Computed values

Task: estimate the r2SCAN+rVV10 result for Fe3CoPt2Ni6 in Pm.
Answer: net magnetization 1.3 μ_B/atom

Task: estimate the r2SCAN+SOC result for a W substitutional on Mo (WMo) in MoNi$_{5}$ in P$\bar{6}$2m (substituted fraction x = 1/6) (remark: doubtful: it includes the strain energy of another functional's geometry).
Answer: energy of substitution -0.1 eV

Task: estimate the HISS result for a (100) slab of MnFe$_{3}$Co in Cmmm (d$_{slab}$ = 7.9 Å) (remark: doubtful: it includes the strain energy of another functional's geometry).
Answer: γ$_{surf}$ 1.8 J/m²

Q: What does r2SCAN+rVV10 give for a Si substitutional on O (SiO) (site 1 of 3) in γ-trititanium pentoxide (substituted fraction x = 1/20)?
A: The average DOS within approximately ±0.4 eV of the Fermi level is 0.577 states/eV per atom.

Q: What does hybrid DFT (HSE06) give for a (001) slab of TiCoP in Pnma (d$_{slab}$ = 10.2 Å)?
A: The computed band gap is 0.0 eV.

Task: estimate the r2SCAN+rVV10 result for a Li substitutional on Ge (LiGe) in TaGe$_{2}$ (tantalum digermanide) in P3$_{2}$12 (substituted fraction x = 1/18) (remark: doubtful: it includes the strain energy of another functional's geometry).
Answer: energy of substitution 0.0 eV

Q: What does DFT (r2SCAN) give for Ba2PI in R-3m?
A: The formation energy from the elements is -1.8 eV/atom.

Task: estimate the mBEEF result for Mg$_{3}$AuAg$_{2}$ in P4/mmm (remark: doubtful: it includes the strain energy of another functional's geometry).
Answer: formation energy from the elements -0.5 eV/atom

Task: estimate the DFT (PBEsol) result for Rb$_{2}$AgAuH$_{6}$ in I4/mmm.
Answer: volume 15 Å³/atom

Task: estimate the MS2 result for Cs$_{2}$AsPS$_{6}$ in Imm2.
Answer: volume 33 Å³/atom

Q: What does DFT (r2SCAN) give for Mg$_{3}$CdHgSeTe$_{4}$ in P1?
A: The electron effective mass m* is 0.17 m₀.

Task: estimate the DFT (PBEsol) result for a (110) slab of La$_{2}$YCu$_{3}$O$_{6}$ in C2/m (d$_{slab}$ = 7.2 Å).
Answer: EA 1.7 eV